r²SCAN+rVV10//rev-vdW-DF2 run on AlH2I on Mo(110) (remark: the same calculation in rev-vdW-DF2 missed its lab check on binding energies; a bond is so stretched that an adsorbate may be little more than its pieces) finished: Gibbs adsorption energy within the harmonic approximation at 200 °C and 10 Pa = -2.83 eV, Gibbs adsorption energy within the harmonic approximation at 300 °C and 10 Pa = -2.58 eV, Gibbs adsorption energy within the harmonic approximation at 400 °C and 10 Pa = -2.33 eV